DFT results

Q: What does HSE give for a (100)-oriented Ti2MoGe2 surface (space group P4/mbm) (d_slab = 13.2 Å) (remark: doubtful: it includes the strain energy of another functional's geometry)?
A: The surface formation energy is 2.48 J m-2.

Task: estimate the DFT-LDA result for a (101) slab of RbIF (about 8 Å thick, orientation given in the ordered crystal's axes, with cesium in place of the outermost rubidium).
Answer: ionisation energy 4.17 eV

Task: estimate the HSE03 result for ZrTa2WC4 (space group R3m).
Answer: density of states within about 0.2 eV of the Fermi energy 0.276 states/eV per atom

Q: What does DFT-LDA give for the (110) surface of Ti2Ni2GeSi (space group Pmc21) (9.7 Å film)?
A: The electron work function is 5.08 eV.

Q: What does r²SCAN give for As at the S position (next to 1 Mg and 3 Ti) in Mg2ScTi3S8 (space group R-3m) (1 of 16 replaced) (remark: doubtful: the average over energy may be far from the value at the Fermi level itself, and can even change the other way)?
A: The density of states within about 0.4 eV of the Fermi energy is 0.638 states/eV per atom.

Q: What does EAM (force field) give for a (001)-oriented Ni6Cu5Al surface (space group Immm) (d_slab = 5.3 Å)?
A: The surface formation energy is 1.71 J m-2.

Q: What does TM give for Sc3ZrSn2 (space group P-4m2)?
A: The density of states within about 0.4 eV of the Fermi energy is 0.835 states/eV per atom.

Q: What does HSE give for a (101)-oriented HfSb2 surface (space group I4/mcm) (d_slab = 6.8 Å)?
A: The electron work function is 4.43 eV.

Task: estimate the r2SCAN+D3(BJ) result for Hg7BiO8 (space group Cm) (near pair).
Answer: calculated maximum gap around the Fermi energy 0.515 eV and calculated energy separation between the highest filled and lowest empty states 0.515 eV

Task: estimate the GGA-PBEsol result for a neutral Co vacancy (site 1 of 13) in Co13Pd (space group Cm) (42-atom cell).
Answer: mean outward displacement of first-shell atoms from the defect site -0.026 angstrom and maximum atomic displacement in the host lattice 0.053 angstrom

Q: What does r2SCAN+rVV10 give for a neutral vacancy on the Sr sublattice (site 2 of 2) in Sr3HfFe2O9 (space group P-3m1) (45-atom supercell, elemental reference states) (remark: doubtful: it includes the strain energy of another functional's geometry)?
A: The formation energy E_f is 8.61 eV.

Task: estimate the DFT-LDA result for B at the Sn position in berndtite (SnS2) (space group P-3m1) (1 of 9 replaced).
Answer: calculated maximum gap around the Fermi energy 0.814 eV and calculated energy separation between the highest filled and lowest empty states 0.062 eV
In the lab, undoped SnS2 (hexagonal, P-3m1) shows a band gap of 2.3 eV.

Task: estimate the r2SCAN-L result for a neutral Te vacancy (site 5 of 5) in Ge3Sb2SeTe5 (space group Cm) (33-atom cell, from the pure elements) (remark: doubtful: it includes the strain energy of another functional's geometry).
Answer: formation energy E_f 1.98 eV

Task: estimate the GGA-PBEsol result for a neutral vacancy on the vanadium sublattice (15-fold site) in V5P3 (space group P6_3/mcm) (32-atom supercell, P-rich conditions).
Answer: formation energy E_f 0.64 eV

Q: What does GGA-PBEsol give for aphthitalite (K3NaS2O8)?
A: The lattice parameter a is 5.668 angstrom and the c-axis length is 7.293 angstrom.
Experimentally, it has a = 5.68, c = 7.309 Å (glaserite).

Task: estimate the r²SCAN result for NaMnSi2O6 (space group C2/c).
Answer: largest local magnetic moment (spin contribution) 3.447 μB

Task: estimate the r²SCAN result for YPt3As (space group I4mm).
Answer: density of states within about 0.2 eV of the Fermi energy 0.396 states/eV per atom

Q: What does r²SCAN give for a neutral Ni vacancy in NiCuAl4 (space group P-3m1) (24-atom cell)?
A: The maximum atomic displacement in the host lattice is 0.053 angstrom.

Task: estimate the r2SCAN+rVV10 result for the (001) surface of LuPO4 (space group I41/a) (11.0 Å film).
Answer: surface formation energy 1.12 J m-2

Q: What does PET-OMat-S (machine-learned potential) give for Sr2Pd4InGa (space group C2/c)?
A: The Hill shear modulus is 21.33 GPa, the Young's modulus E in the Hill approximation is 55.76 GPa, the frequency of the highest optical mode at Γ in the computed cell is 208.4 cm⁻¹, the energy of mixing ΔE_mix (reference states: SrPd2In and SrPd2Ga, both in space group Pmmn) is 2.068 meV per atom, the ν_H is 0.307 and the longitudinal sound speed in the polycrystalline material is 3.331 km/s.

Task: estimate the HSE result for the (100) surface of YRh3P (space group I4mm) (7.9 Å film).
Answer: electron work function 4.07 eV

Task: estimate the r²SCAN result for Na2Ba6PN (space group P-3m1).
Answer: cell volume per atom 49.1 Å3/atom

Task: estimate the SevenNet-l3i5 (machine-learned potential) result for Hf3Co2NiSi3 (space group P3m1).
Answer: lowest zone-center optical phonon frequency (negative if imaginary) 63.40 cm⁻¹

Task: estimate the r²SCAN result for a neutral H interstitial in WC-type ZrSe (space group P-6m2) (54-atom cell).
Answer: density of states within about 0.4 eV of the Fermi energy 0.193 states/eV per atom